We ran r²SCAN on Al at the Σ5 (310)[001] symmetric tilt grain boundary in bcc W (substituting on the most compressed W site, one solute atom per 0.79 nm²) (remark: this method missed its lab check) and found that its segregation energy relative to a substitutional site in bulk W (negative = favorable segregation) is 0.14 eV.